DFT results

RhNiMo₆ (Pm3̄), (110) plane strained biaxially by +2%, remaining dimensions unchanged
functional: PET-OMAD-S (machine-learned potential)
strain energy: 19.53 meV/atom
mean in-plane normal stress in the tension-positive convention: 10.31 GPa

Ti₂ZrN₃ (I4/mmm), -4.5% [100] uniaxial strain, lateral dimensions fixed
functional: MACE-MPA-0 (machine-learned potential)
strain energy: 31.92 meV/atom
σ_uniaxial (tensile > 0): -22.39 GPa

CoCu3 (Pmmm), +3% biaxial strain in the (001) plane, other dimensions held
functional: PBEsol
remark: doubtful
strain energy: 23.59 meV/atom

ordered Cd₀.₂₅Zn₀.₇₅O (P3m1), biaxially strained by +1.5% in the (0001) plane
functional: PBE
strain energy: 2.938 meV/atom
mean in-plane normal stress in the tension-positive convention: 2.425 GPa

Cu₇Ni (Fm3̄m), biaxially strained by +2% in the (001) plane
functional: GFN1-xTB (tight binding)
strain energy: 1.761 meV/atom
mean in-plane normal stress in the tension-positive convention: 0.907 GPa

BiSb3SeTe5 (R3m), -3% uniaxial strain along [1-100]
functional: PET-MAD-S 1.6+D3(BJ) (machine-learned potential)
strain energy: 4.293 meV/atom
σ_uniaxial (tensile > 0): -1.420 GPa

AlGa₂As₃ (Imm2), biaxially strained by -1.5% in the (001) plane
functional: PET-OMAD-S (machine-learned potential)
strain energy: 3.204 meV/atom
mean in-plane normal stress in the tension-positive convention: -1.528 GPa

zinc telluride (P6₄22), biaxially strained by +2.25% in the (0001) plane
functional: PBE
strain energy: 6.139 meV/atom
mean in-plane normal stress in the tension-positive convention: 1.586 GPa

SnSSe (P2/m), uniaxially strained by +3% along [001]
functional: PBE+D3(BJ)
strain energy: 6.408 meV/atom
σ_uniaxial (tensile > 0): 2.811 GPa

PtSSe (C2/m), (010) plane strained biaxially by +4.5%, remaining dimensions unchanged
functional: optB88-vdW
strain energy: 29.34 meV/atom
mean in-plane normal stress in the tension-positive convention: 4.590 GPa

Al₂GaB₂N₅ (R3m), -3.6% [0001] uniaxial strain, lateral dimensions fixed
functional: SevenNet-l3i5 (machine-learned potential)
strain energy: 21.49 meV/atom
σ_uniaxial (tensile > 0): -21.80 GPa

GaMnCu₂Se₄ (I4̄), biaxially strained by +1.6% in the (001) plane
functional: PET-OMat-S (machine-learned potential)
strain energy: 1.828 meV/atom
mean in-plane normal stress in the tension-positive convention: 0.824 GPa

ordered Mg₀.₅Cd₀.₂₅Zn₀.₂₅O (P3m1), biaxially strained by -1% in the (112̄0) plane
functional: PBEsol
strain energy: 1.238 meV/atom
mean in-plane normal stress in the tension-positive convention: -1.515 GPa

epsilon-InSe (P-6m2), -3% biaxial strain in the (0001) plane
functional: PET-OMAD-S+D3(BJ) (machine-learned potential)
strain energy: 13.40 meV/atom
mean in-plane normal stress in the tension-positive convention: -2.801 GPa

SnMg₁₄Sb (Amm2), biaxially strained by -1.6% in the (001) plane
functional: PET-OMat-S (machine-learned potential)
strain energy: 2.645 meV/atom
mean in-plane normal stress in the tension-positive convention: -1.159 GPa

wurtzite boron nitride, (101̄0) plane strained biaxially by +1.6%, remaining dimensions unchanged
functional: PBEsol
strain energy: 9.278 meV/atom
mean in-plane normal stress in the tension-positive convention: 15.80 GPa

Pb3ZrTi2O9 (Cmm2), +2.4% uniaxial strain along [010]
functional: PBE
strain energy: 3.109 meV/atom
σ_uniaxial (tensile > 0): 2.997 GPa

ordered Ga₀.₈₇₅Al₀.₁₂₅As (Cm), biaxially strained by +1% in the (100) plane
functional: GFN1-xTB (tight binding)
strain energy: 1.582 meV/atom
mean in-plane normal stress in the tension-positive convention: 1.101 GPa

GaSc₅N₆ (P4/mmm), biaxially strained by -1% in the (001) plane
functional: PBEsol
strain energy: 3.191 meV/atom
mean in-plane normal stress in the tension-positive convention: -4.610 GPa

rutile titanium dioxide, biaxially strained by +0.75% in the (001) plane
functional: MACE-MPA-0+D3(BJ) (machine-learned potential)
strain energy: 1.261 meV/atom
mean in-plane normal stress in the tension-positive convention: 2.547 GPa

ordered Sc₀.₅Ga₀.₅N (R3̄m), biaxially strained by -0.5% in the (101̄0) plane
functional: PET-OMat-S (machine-learned potential)
strain energy: 0.540 meV/atom
mean in-plane normal stress in the tension-positive convention: -1.654 GPa

cubic strontium titanate, uniaxially strained by -1% along [001]
functional: r²SCAN
strain energy: 1.204 meV/atom
σ_uniaxial (tensile > 0): -3.161 GPa

Sn2GeSeTe2 (P-3m1), -0.8% biaxial strain in the (0001) plane
functional: BLYP
remark: doubtful
strain energy: 0.927 meV/atom

Si₃Ge₂Sn (P3m1), biaxially strained by -0.5% in the (0001) plane
functional: WC
strain energy: 0.615 meV/atom
mean in-plane normal stress in the tension-positive convention: -0.854 GPa

infinite-layer CuCaO₂, biaxially strained by +1.2% in the (001) plane
functional: MACE-MPA-0 (machine-learned potential)
strain energy: 4.273 meV/atom
mean in-plane normal stress in the tension-positive convention: 4.626 GPa

In2GaAl2N5 (R3m), +1.2% biaxial strain in the (0001) plane
functional: PET-OMAD-S+D3(BJ) (machine-learned potential)
strain energy: 3.743 meV/atom
mean in-plane normal stress in the tension-positive convention: 3.964 GPa

chalcopyrite copper indium diselenide (I4̄2d), +2.25% [100]/[001] shear strain
functional: PET-OMat-S (machine-learned potential)
strain energy: 1.173 meV/atom
τ_shear: 0.662 GPa

ordered W₀.₅Mo₀.₅O₃ (Amm2), (001) plane strained biaxially by +2%, remaining dimensions unchanged
functional: CHGNet 0.3.0 (machine-learned potential)
strain energy: 11.70 meV/atom
mean in-plane normal stress in the tension-positive convention: 6.417 GPa

ordered SnS₀.₅Se₀.₅ (Pmn2₁), biaxially strained by +1% in the (010) plane
functional: LDA
strain energy: 1.373 meV/atom
mean in-plane normal stress in the tension-positive convention: 0.878 GPa

ordered Hf₀.₅Zr₀.₅C (R3̄m), -3.6% [11̄00] uniaxial strain, lateral dimensions fixed
functional: PET-OMat-S (machine-learned potential)
strain energy: 24.14 meV/atom
σ_uniaxial (tensile > 0): -17.48 GPa

Al₂InPAs₂ (Imm2), biaxially strained by -1.2% in the (010) plane
functional: GFN1-xTB (tight binding)
strain energy: 2.149 meV/atom
mean in-plane normal stress in the tension-positive convention: -1.260 GPa

TaNb3Co8 (R3m), -2% biaxial strain in the (0001) plane
functional: PBE
remark: doubtful
strain energy: 15.79 meV/atom